NEVPT2 predicts that Ga2(SeO4)3 (#148) (ion: Cr3+, site: Ga) has a position of the Cr³⁺ ⁴T_2 absorption band of 1.85 eV and a Cr³⁺ ⁴T1(F) band energy of 2.83 eV.